First-principles data

adsorbed SiHOC(CH3)(CHC(CH3)(O)) on NiSi2(111) with Si termination / rev-vdW-DF2 / net Bader charge of the adsorbate: -1.06 e / work-function difference between the surface with and without the adsorbate, one adsorbate per 1.15 nm²: -0.26 eV / highest adsorbate normal-mode frequency (harmonic approximation): 3062 cm^-1
bixbyite indium oxide, oxygen self-interstitial (O_i), charge +2, atom: In with 5 O at 2.06 to 2.20 Å, 4.3 Å from the defect / HSE06 ΔSCF on r2SCAN geometries (remark: such values missed their lab check, which had only other elements) / In 3d binding energy shift with respect to the corresponding site in the pristine bulk: 0.95 eV / In 3d core-level binding energy shift relative to the average over In sites in the perfect crystal: 0.97 eV
Si(111), with one H on each top Si atom, etch step (*Si)GeH3 → *SiH + GeH2(g) (GeH2 leaving), 1.15 nm² cell / rev-vdW-DF2//r2SCAN+rVV10 (remark: r2SCAN+rVV10 missed its lab check on desorption) / reaction energy to the separated products: 2.01 eV
GaN (P63mc), ordered alloy with Al on 1 of 2 Ga sites, wurtzite structure, neutral GaAlN2 cell of symmetry P3m1, Al fills whole (0001) planes, in tension along [0001], other stresses relaxed / r2SCAN / relative change in volume ΔV/V_0 under 1% tensile strain: 0.6 % / relative change in volume ΔV/V_0 under 2.5% tensile strain: 1.6 % / relative change in volume ΔV/V_0 under 5% tensile strain: 3.4 % / relative change in volume ΔV/V_0 under 7.5% tensile strain: 5.3 % / relative change in volume ΔV/V_0 under 10% tensile strain: 7.4 % / relative change in volume ΔV/V_0 under 12.5% tensile strain: 9.7 %